Ba8Sb4OH2 (I4/mmm, No. 139), ε_biax = -2.4% in the (001) plane / GGA-PBEsol / orientationally averaged effective hole mass (harmonic average) 0.202 m₀ / energy difference ΔE with respect to the unstrained lattice 10.78 meV/atom / average in-plane normal stress (+ tensile, − compressive) -2.233 GPa
Y2HfGeO7 (Cm, No. 8) / GGA-PBE (remark: doubtful) / orientationally averaged effective hole mass (harmonic average) 5.391 m₀